r2SCAN on r2SCAN+rVV10 geometries predicts that a freestanding HfO2 membrane with (111) faces and 5 cation layers, derived from the cubic Fm-3m polymorph (at +3% biaxial strain, bare, held to its symmetry) (remark: not checked against measurements) has an energy of the equally strained parent crystal relative to the unstrained bulk monoclinic (P21/c) phase of 282.8 meV per cation.